NaNiInF6 [P321]
functional: r2SCAN+U
remark: the magnetic order is undecided
net spin moment: 0.22 μB per atom

monoclinic Ni2SiP3 [P2_1]
functional: r²SCAN
net spin moment: 0.00 μB per atom

hexagonal Ba2CaAl3Si3 [P6_3/mcm]
functional: r²SCAN
net spin moment: 0.00 μB per atom

monoclinic Na2NiCo2S4 [C2/m]
functional: r2SCAN+rVV10
net spin moment: 0.00 μB per atom

rhombohedral YUO4 [R-3m]
functional: PBE
net spin moment: 0.17 μB per atom

hexagonal Tl3MnCl5 [P6_3/mcm]
functional: r2SCAN+U
net spin moment: 0.00 μB per atom

rhombohedral copper chromium selenophosphate [R3]
functional: PBE
net spin moment: 0.30 μB per atom

cubic SrAuBi [F-43m]
functional: r²SCAN
net spin moment: 0.00 μB per atom

tetragonal Re2NiAl2 [I4/mmm]
functional: r²SCAN
net spin moment: 0.00 μB per atom

monoclinic Cs3Fe2O3F3 [Cm]
functional: r2SCAN+U
net spin moment: 0.00 μB per atom

AgMnP2S6 [C2]
functional: r2SCAN+rVV10
net spin moment: 0.00 μB per atom

cubic Na2ZnF4 [Fd-3m]
functional: r²SCAN
net spin moment: 0.00 μB per atom

Na2ReO4Cl [P-4]
functional: r²SCAN
net spin moment: 0.00 μB per atom

BeSbF5 [Pnma]
functional: r2SCAN+rVV10
net spin moment: 0.00 μB per atom

PdCrO2 [R-3m]
functional: r²SCAN
net spin moment: 0.00 μB per atom

hexagonal HfIrSn [P-62c]
functional: PBE
net spin moment: 0.00 μB per atom

orthorhombic NaNiSn [Pnma]
functional: r²SCAN
net spin moment: 0.00 μB per atom

hexagonal BaAgP [P6_3/mmc]
functional: HSEsol
net spin moment: 0.00 μB per atom

orthorhombic Ra2ScNbO6 [Amm2]
functional: r²SCAN
net spin moment: 0.00 μB per atom

tetragonal VFe2Ru [P4mm]
functional: r²SCAN
net spin moment: 1.21 μB per atom

rhombohedral Zr2CN [R-3m]
functional: PBE
net spin moment: 0.00 μB per atom

trigonal BaCrReO6 [P312]
functional: r2SCAN+U
net spin moment: 0.00 μB per atom

AgAuTe [P21/c]
functional: r2SCAN+rVV10
net spin moment: 0.00 μB per atom

triclinic Al3RhO6 [P-1]
functional: r2SCAN+rVV10
net spin moment: 0.00 μB per atom